Calculations on trigonal HfAl₄C₄ (space group No. 164) (temperature: 300, bands: hse06, doping: 20) with r2SCAN's bands fitted to HSE06's (with spin-orbit coupling) yield a bandgap of the input band structure (HSE06 with spin-orbit coupling, negative if the bands overlap) of 0.45 eV.